Simulation summary

CaP (calcium phosphide) in P-6m2, hexagonal by HSE => electronic permittivity 7.12, refractive index 2.67, birefringence 0.749, reflectance below the gap 0.207, electronic polarisability 7.77 Å³ per formula unit
CaFe<sub>2</sub>O<sub>24</sub>P<sub>6</sub>Ti<sub>2</sub> in R3, rhombohedral by HSE => electronic permittivity 6.68, refractive index 2.59, birefringence 0.197, reflectance below the gap 0.196, electronic polarisability 68.5 Å³ per formula unit